DFT-r2SCAN gives MgZrNi2 (P4/mmm) (P4/mmm order with 67% unlike pairs) (remark: doubtful) an energy relative to the Fm3̄m ordering of 76.92 meV/atom.
SOGGA predicts that MgNi2Ga (Pm-3m) (remark: doubtful) has an energy relative to the Fm3̄m ordering of 2.187 meV/atom.
MACE-MPA-0 (machine-learned potential) predicts that HfNbF6 (P4/mmm) (P4/mmm order with 33% unlike pairs) has an energy relative to the Fm3̄m ordering of 29.34 meV/atom.
GAM gives Ba₂TiRuO₆ (P4/mmm) (P4/mmm chemical order, 33% hetero-pairs) (remark: doubtful: it includes the strain energy of another functional's geometry) an energy relative to the Fm3̄m ordering of 27.27 meV/atom.
DFT-PBEsol gives Cs2NaScCl6 (P4/mmm) (P4/mmm order with 33% unlike pairs) an energy relative to the Fm3̄m ordering of 90.52 meV/atom.
optPBE-vdW predicts that MnFe₂Si (Pm3̄m) (remark: not the ground state; doubtful: it includes the strain energy of another functional's geometry) has an energy relative to the Fm3̄m ordering of 97.02 meV/atom.
SCAN+rVV10 predicts that Ba₂TiSnO₆ (P4/mmm) (P4/mmm chemical order, 67% hetero-pairs) has an energy relative to the Fm3̄m ordering of 7.715 meV/atom.
DFT-HSE06 predicts that NbWMn₂ (P4/mmm) (P4/mmm chemical order, 33% hetero-pairs) (remark: doubtful: it includes the strain energy of another functional's geometry) has an energy relative to the Fm3̄m ordering of 5.596 meV/atom.
RPA@r2SCAN predicts that K₂ZrPoO₆ (P4/mmm) (P4/mmm chemical order, 33% hetero-pairs) has an energy relative to the Fm3̄m ordering of 91.84 meV/atom.
MS-B86bl predicts that HfCo₂Sn (Pm3̄m) (remark: doubtful: it includes the strain energy of another functional's geometry) has an energy relative to the Fm3̄m ordering of 160.5 meV/atom.
PET-OMAD-S (machine-learned potential) predicts that ZrPt2In (P4/mmm) has an energy relative to the Fm3̄m ordering of 129.8 meV/atom.
rSCAN predicts that Ti₂MoRh (Pm3̄m) (remark: doubtful: it includes the strain energy of another functional's geometry) has an energy relative to the Fm3̄m ordering of 1.808 meV/atom.
RPA@r2SCAN predicts that PtNiAl2 (P4/mmm) (P4/mmm order with 67% unlike pairs) has an energy relative to the Fm3̄m ordering of 43.34 meV/atom.
vdW-DF-cx predicts that VRu₂Ga (P4/mmm) (remark: doubtful: it includes the strain energy of another functional's geometry) has an energy relative to the Fm3̄m ordering of 40.77 meV/atom.
HSE12 gives Ba2ZrGeO6 (P4/mmm) (P4/mmm order with 33% unlike pairs) (remark: doubtful: it includes the strain energy of another functional's geometry) an energy relative to the Fm3̄m ordering of 52.09 meV/atom.
HSEsol predicts that MgSnF₆ (P4/mmm) (P4/mmm chemical order, 67% hetero-pairs) (remark: doubtful: it includes the strain energy of another functional's geometry) has an energy relative to the Fm3̄m ordering of 84.29 meV/atom.
DFT-PBEsol predicts that CrPt₆Cu (P4/mmm) (P4/mmm chemical order, 67% hetero-pairs) (remark: doubtful) has an energy relative to the Fm3̄m ordering of -10.19 meV/atom.
MACE-MPA-0 (machine-learned potential) predicts that K₂TaAlO₆ (P4/mmm) (P4/mmm chemical order, 67% hetero-pairs) has an energy relative to the Fm3̄m ordering of 21.90 meV/atom.
GAM gives Sr₂HgSn (P4/mmm) (P4/mmm chemical order, 67% hetero-pairs) (remark: doubtful: it includes the strain energy of another functional's geometry) an energy relative to the Fm3̄m ordering of 34.67 meV/atom.
PET-MAD-S 1.6 (machine-learned potential) gives TiTa₂Mo (P4/mmm) an energy relative to the Fm3̄m ordering of -7.362 meV/atom.
DFT-r2SCAN gives Co₂FeSi (P4₂/mmc) (remark: doubtful: it includes the strain energy of another functional's geometry) an energy relative to the Fm3̄m ordering of 84.67 meV/atom.
rVV10 gives RhPdIn₂ (Pm3̄m) (remark: doubtful) an energy relative to the Fm3̄m ordering of -9.754 meV/atom.
optB86b-vdW gives TaTiW₂ (Pm3̄m) (remark: doubtful: it includes the strain energy of another functional's geometry) an energy relative to the Fm3̄m ordering of 10.97 meV/atom.
DFT-HSE06 predicts that Ba₂MgMoO₆ (P4/mmm) (P4/mmm chemical order, 67% hetero-pairs) (remark: doubtful: it includes the strain energy of another functional's geometry) has an energy relative to the Fm3̄m ordering of 89.07 meV/atom.